crystal; space group; system; method; remark; result
Ta-Ag-In-Sn compound TaAgInSn; No. 47; -; DFT-r2SCAN; -; "calculated density 11.02 g/cm3; average nearest-neighbor distance 2.939 angstrom; a-axis lattice constant 3.854 angstrom; b lattice parameter 4.437 angstrom; length of lattice vector c 4.604 angstrom; Ta-site bond length averaged over the 12 nearest neighbours 3.046 angstrom"
Ti-W-Al compound Ti3WAl4; No. 5; -; DFT-PBEsol; -; "density of states within about 0.2 eV of the Fermi energy 0.827 states/eV per atom; modulus of rigidity (Hill average) 47.34 GPa; E_VRH 127.5 GPa; Poisson's ratio from the Hill-averaged bulk and shear moduli 0.346; v_L (polycrystal) 5.884 km s⁻¹; speed of sound (shear waves, polycrystal) 2.854 km s⁻¹"
La4Pd2Zn2BC; No. 139; -1.2% uniaxial strain along [100]; DFT-HSE06; -; mean atomic volume 23.3 Å³/atom
Ba-Ag-Cu compound Ba2AgCu; No. 160; -1% biaxial strain in the (11-20) plane; DFT-HSE06; without LO-TO splitting; highest optical phonon frequency at Γ 128 1/cm